First-principles data

When AlMe2Cl adsorbed on GaN(0001), with three F for every four top Ga atoms (coverage 0.95 per nm², intact) is calculated with r2SCAN+rVV10 (remark: the slab has an unscreened polarization field; at best metastable, as a reacted form is lower in r2SCAN+rVV10; a bond of the surface opens), the minimum Cl-Ga distance between adsorbate Cl and surface Ga is 2.31 Å, the minimum C-Ga distance between adsorbate C and surface Ga is 2.03 Å, the minimum Al-F distance between adsorbate Al and surface F is 1.74 Å, the largest change in Al–C bond distance upon adsorption is 0.135 Å, the largest change in Al–Cl bond distance upon adsorption is 0.135 Å and the largest change in C–H bond distance upon adsorption is 0.015 Å. When a surface Ru atom (bonded to 9 Ru, and to C and O of the adsorbate; 0.1 Å above the adsorbate-free surface's top heavy atom) beside intact adsorbed MeCHO on bare Ru(0001) (coverage 0.99 per nm²) is calculated with r2SCAN on r2SCAN+rVV10 geometries (remark: at best metastable, as a reacted form is lower), the ground-state Bader charge of Ru is 0.14 e and the final-state partial charge on Ru from Bader analysis, including the charge of the core hole is -0.15 e. We ran HSE06-D3(BJ)//r2SCAN+rVV10 on the reaction H* + H* → H2(g) (recombinative desorption) at the two atoms of one dimer (Si-H and Ge-H) on otherwise clean Si0.5Ge0.5(001)-2×1, strained to the lattice of Si (−2.0%) (2.36 nm² cell) (remark: r2SCAN+rVV10 missed its lab check on barriers; a higher saddle may lie on the way; one random arrangement of the alloy; other bonds change too; the reference surface relaxed to a lower form; the surface rearranged as it relaxed) and found that its ΔE‡ is 2.06 eV and its reverse activation barrier measured from the adsorbed final state is 0.55 eV. When gaseous TaO2H (name: hydridodioxotantalum) is calculated with r2SCAN-D4//ωB97X-D3(BJ) (remark: not checked against measurements), the IE_v is 10.42 eV, the adiabatic ionization potential with rearrangement of the cation is 7.94 eV, the electron affinity at the fixed neutral geometry is 2.11 eV, the electron affinity E(optimized neutral) − E(optimized anion) is 2.21 eV and the vertical detachment energy of the anion is 2.46 eV.